First-principles data

r2SCAN meta-GGA run on CuZn₂Ga (P4/mmm) finished: cell volume per atom = 14 A^3/atom
r2SCAN+rVV10 run on KTl₂Pb₂Br₇ (Imm2) finished: energy above the hull (EAH) = 94 meV/atom, cohesive energy per atom = 2.95 eV/atom, D_calc = 5.18 g cm⁻³, formation enthalpy with spin-orbit coupling = -1.025 eV/atom
r2SCAN+rVV10 shifted to the HSE06 gap run on C₁₀H₁₁ClO₃ (Cc) finished: direct absorption onset at α = 1 μm⁻¹ = 5.09 eV, theoretical onset energy in excess of the band gap Eg = 0.03 eV, direct absorption onset at α = 10 μm⁻¹ = 5.09 eV, direct absorption coefficient at 589 nm = 0.00 per μm, theoretical maximum power conversion efficiency of a 0.5 μm thick solar cell from direct absorption = 0.0 %
r2SCAN + SOC run on CsCr(CO₃)₂ (R3̄) finished: orbital contribution to the Cr magnetic moment with spins oriented along the c axis = -0.027 μB, orbital moment of Cr for a-axis magnetisation = -0.027 μB
r2SCAN meta-GGA run on MnFeSi4 (P4/mmm) finished: nearest-neighbour spacing d(Si–Si) = 2.35 angstrom, nearest-neighbour bond length d(Fe–Si) = 2.36 angstrom, nearest-neighbour bond length d(Mn–Si) = 2.37 angstrom
r2SCAN meta-GGA run on LiAgCl₂ (P4̄m2) finished: splitting of the top two valence bands = 0.00 eV
r2SCAN meta-GGA run on Sc₂MgRh₄Zn (R3̄m) finished: elastic shear modulus = 66.8 GPa, elastic modulus (E) = 175 GPa, transverse contraction ratio = 0.31, D_calc = 8.09 g cm⁻³, incompressibility K = 153 GPa, Ranganathan–Ostoja-Starzewski anisotropy index = 0.04
r2SCAN meta-GGA run on ZrTiIr2Bi2 (Pm) finished: formation enthalpy = -0.7 eV/atom
HSE06 hybrid DFT run on CaIr₂Ge₂ (P4/nmm) finished: theoretical Eg = 0.0 eV
r2SCAN+rVV10 run on YInSe₃ (R3m) finished: electron effective mass in the ab plane = 0.20 m_0, me*[001] = 0.23 m_0
HSE06 hybrid DFT run on ZrPd2Si2 (I4/mmm) finished: theoretical Eg = 0.0 eV
r2SCAN meta-GGA run on Tl₂ScF₅ (C2/c) finished: Tl 6s orbital occupancy per atom = 1.8, barycentre of the filled part of the Tl 6s band referenced to the valence band edge Ev = -1.89 eV, Tl 6p orbital occupancy per atom = 0.5, barycentre of the filled part of the Tl 6p band referenced to the valence band edge Ev = -2.94 eV, Sc 3d orbital occupancy per atom = 1.0, barycentre of the filled part of the Sc 3d band referenced to the valence band edge Ev = -3.52 eV